transfer of the acac ligand from Rh(acac)* to O*, forming Rh* and CH3C(O)2CHC(CH3)O* on rhodium (100) (acac: acetylacetonate) was studied in r2SCAN+rVV10//rev-vdW-DF2 (remark: this method puts whole depositions too far uphill), where its energy of reaction with all species adsorbed separately equals 0.72 eV.

Within rev-vdW-DF2//r2SCAN+rVV10, the etch step *IrF5 + *F → IrF6(g) (the Ir is an adatom, and takes F from the terrace) on Ir(111) at a terrace loading of 8.8 F/nm² (cell area 1.02 nm²) (remark: not checked against measurements) is found to have a reaction energy to the adsorbed product in its most stable configuration found of 0.57 eV.

the reaction HN(CH3)2* → N(CH3)2* + H* on Al/Ru-terminated RuAl(110) was studied in rev-vdW-DF2 (remark: not checked against measurements), where its energy of reaction with all species adsorbed separately equals -0.02 eV.

the dissociation of adsorbed HCOOH into adsorbed COOH and H on CH2CHCH2-precovered Mo(321) (2.7 CH2CHCH2 per nm²) (A = 1.11 nm²) was studied in rev-vdW-DF2 (remark: not checked against measurements), where its energy of reaction with all species adsorbed separately equals -0.53 eV.